Simulation summary

We ran DFT (LDA) on ordered ZrS₁.₂Te₀.₈ [P3m1, trigonal] and found that its density of states within about 0.4 eV of the Fermi energy is 0.319 states/eV per atom.

When Cd₃Se₂Te [P2/m, monoclinic] is calculated with DFT (r2SCAN), the density of states within about 0.4 eV of the Fermi energy is 0.227 states/eV per atom.

We ran DFT (PBEsol) on YbRu₂O₄ [P2/m, monoclinic] and found that its density of states within about 0.4 eV of the Fermi energy is 0.627 states/eV per atom.

When MgCoPtIn [P4/mmm, tetragonal] is calculated with vdW-DF-cx, the density of states within about 0.4 eV of the Fermi energy is 0.753 states/eV per atom.

We ran DFT (PBEsol) on Nb5Ir7 [Pmm2] (at 8 GPa) (remark: doubtful: the average over energy may be far from the value at the Fermi level itself, and can even change the other way) and found that its density of states within about 0.4 eV of the Fermi energy is 0.785 states/eV per atom.

We ran r2SCAN+D3(BJ) on Ti₃VS₃Se₅ [P3m1, trigonal] (remark: doubtful: the average over energy may be far from the value at the Fermi level itself, and can even change the other way) and found that its density of states within about 0.4 eV of the Fermi energy is 0.344 states/eV per atom.

When Mn4Pd8MgInBi2 [C2/m] is calculated with HISS, the density of states within about 0.4 eV of the Fermi energy is 0.253 states/eV per atom, the spin polarisation near the Fermi level is -7.83 % and the largest single-site spin moment (m_max) is 4.606 μB.

When Ni₉In₂GaN₃ [P3̄m1, trigonal] is calculated with DFT (PBEsol), the density of states within about 0.4 eV of the Fermi energy is 0.469 states/eV per atom.

We ran DFT (r2SCAN) on Au₁₂Zn₃Cu [Im3̄m, cubic] (remark: doubtful: the k-mesh, or the interpolation on it, may be too coarse) and found that its density of states within about 0.4 eV of the Fermi energy is 0.312 states/eV per atom.

We ran HSE06+D3(BJ) on C6H12AgN2O8 [P-1] (+1.2% biaxial strain in the (001) plane) and found that its density of states within about 0.4 eV of the Fermi energy is 0.096 states/eV per atom.

When NbPt₆Zn [Cmmm, orthorhombic] is calculated with MS-B86bl, the density of states within about 0.4 eV of the Fermi energy is 0.471 states/eV per atom.

When MnRh₃O₈ [R3̄m, rhombohedral] is calculated with rev-vdW-DF2, the density of states within about 0.4 eV of the Fermi energy is 0.731 states/eV per atom, the spin polarisation near the Fermi level is 9.03 % and the largest single-site spin moment (m_max) is 2.670 μB.

We ran DFT (r2SCAN) on Au₂Ni₂SnBi [Cmcm, orthorhombic] and found that its density of states within about 0.4 eV of the Fermi energy is 0.674 states/eV per atom.

We ran GAM on Zr₄PtIn₂Ga [I4mm, tetragonal] and found that its density of states within about 0.4 eV of the Fermi energy is 0.766 states/eV per atom.

We ran DFT (r2SCAN) on SnCu3O4 [Pc] and found that its density of states within about 0.4 eV of the Fermi energy is 0.361 states/eV per atom, its spin polarisation near the Fermi level is -66.32 % and its largest single-site spin moment (m_max) is 0.378 μB.

We ran DFT (PBEsol) on Sn₆Ge₇Pb₃ [Pm, monoclinic] and found that its density of states within about 0.4 eV of the Fermi energy is 0.224 states/eV per atom.

When HfRuGe [Pnma, orthorhombic] is calculated with r2SCAN-L, the density of states within about 0.4 eV of the Fermi energy is 0.391 states/eV per atom.

When Nb4W2Si3Ge [Cm] is calculated with DFT (PBEsol), the density of states within about 0.4 eV of the Fermi energy is 0.597 states/eV per atom and the relative energy E_rel (reference: Amm2 ordering) is 0.924 meV/atom.

When ordered Sr₀.₅Ca₀.₅RuO₃ [C2/m, monoclinic] is calculated with hybrid DFT (HSE06), the density of states within about 0.4 eV of the Fermi energy is 0.296 states/eV per atom.

We ran DFT (r2SCAN) on ordered Hf₀.₅Zr₀.₅SnAs [Ima2, orthorhombic] and found that its density of states within about 0.4 eV of the Fermi energy is 0.409 states/eV per atom and its relative energy E_rel (reference: P4mm ordering) is -1.009 meV/atom.

When ordered Ta₁.₅Nb₀.₅Ru [C2/m, monoclinic] is calculated with DFT (r2SCAN), the density of states within about 0.4 eV of the Fermi energy is 0.768 states/eV per atom and the relative energy E_rel (reference: Amm2 ordering) is -0.567 meV/atom.

When CaCu₂O₃ [Pmmn, orthorhombic] is calculated with MGGAC, the density of states within about 0.4 eV of the Fermi energy is 0.282 states/eV per atom.

When U₂Ni₃Al [P6₃/mmc, hexagonal] (+2.4% axial strain along [112̄0] at fixed cross-section) is calculated with DFT (LDA), the density of states within about 0.4 eV of the Fermi energy is 1.934 states/eV per atom, the spin polarisation near the Fermi level is 14.81 % and the largest single-site spin moment (m_max) is 0.706 μB.

We ran WC on CoRh₃Bi₄P₄ [P1, triclinic] (under biaxial strain of -3% in the (100) plane) (remark: doubtful: the average over energy may be far from the value at the Fermi level itself, and can even change the other way) and found that its density of states within about 0.4 eV of the Fermi energy is 0.237 states/eV per atom.

We ran hybrid DFT (HSE06) on BaGd₂Te₃ [C2/m, monoclinic] and found that its density of states within about 0.4 eV of the Fermi energy is 0.336 states/eV per atom and its largest single-site spin moment (m_max) is 7.262 μB.

We ran PBEsol+SOC on Fe2Pt3Pd7 [C2/m] and found that its density of states within about 0.4 eV of the Fermi energy is 1.083 states/eV per atom, its largest single-site spin moment (m_max) is 3.243 μB and its maximum absolute m_orb over all atomic sites is 0.076 μB.

We ran DFT (LDA) on TiBi₂ [Pnma, orthorhombic] (in the HfBi₂ lattice) and found that its density of states within about 0.4 eV of the Fermi energy is 0.779 states/eV per atom.

When Sc₅Ge₃ [P6₃/mcm, hexagonal] (under biaxial strain of +3% in the (0001) plane) is calculated with WC (remark: doubtful: the average over energy may be far from the value at the Fermi level itself, and can even change the other way), the density of states within about 0.4 eV of the Fermi energy is 0.772 states/eV per atom.

We ran DFT (PBEsol) on Fe₅BGe₂ [I4/mcm, tetragonal] (in the Fe₅BSi₂ lattice) and found that its density of states within about 0.4 eV of the Fermi energy is 0.971 states/eV per atom, its spin polarisation near the Fermi level is -40.18 %, its polycrystalline shear modulus in the Voigt-Reuss-Hill approximation is 107.0 GPa, its polycrystalline Young's modulus (Hill) is 281.8 GPa, its elastic constant C11 is 468.7 GPa and its elastic constant C12 is 226.5 GPa.

We ran DFT (r2SCAN) on In₃TeSeS₂ [P1̄, triclinic] (P1̄ chemical order, 60% hetero-pairs) and found that its density of states within about 0.4 eV of the Fermi energy is 0.207 states/eV per atom and its configurational energy relative to the ordered P1̄ structure containing 80% unlike pairs is 0.927 meV/atom.

We ran hybrid DFT (HSE06) on Ni₅Co₂Cu₄ [Cm, monoclinic] and found that its density of states within about 0.4 eV of the Fermi energy is 0.296 states/eV per atom, its spin polarisation near the Fermi level is -26.98 % and its largest single-site spin moment (m_max) is 2.207 μB.

We ran r2SCAN+SOC on Ti₆Nb₃FeRu₂ [Cmmm, orthorhombic] (-4.5% axial strain along [100] at fixed cross-section) and found that its density of states within about 0.4 eV of the Fermi energy is 0.742 states/eV per atom.